Within PBEsol, the (0001) surface of Li3As (P63/mmc) (7.8 Å film) is found to have an ionization energy of 3.0 eV.

Within PBEsol, the (010) surface plane of Mg5Sn2 intermetallic (No. 72) (14.1 Å film) is found to have a work function of 3.7 eV.

Within PBEsol, the (010) surface plane of Nb3CN2 (No. 4) (15.6 Å film) is found to have a surface energy of 2.7 J/m2.

Within HSE06, neutral B_i in Zr3Ti3Ge2P (No. 189) (27-atom cell, from the pure elements) (remark: doubtful: it includes the strain energy of another functional's geometry) is found to have a defect formation energy of 1.1 eV.